Simulation summary

| Crystal | Space group | Case | Theory | Distance from F to its nearest atom (in the bulk, charge -1) [Å] | Löwdin charge of F (in the bulk, charge -1) [e] |
|---|---|---|---|---|---|
| gallium monoarsenide (GaAs) | #216 | F interstitial at the Ga-core 30° Shockley partial dislocation, Burgers vector 1/6⟨112⟩, line along ⟨110⟩, glide plane (111), core structure: glide set, with its core atoms paired along the line, one defect per 16.0 Å of line | r2SCAN | 2.30 | -0.52 |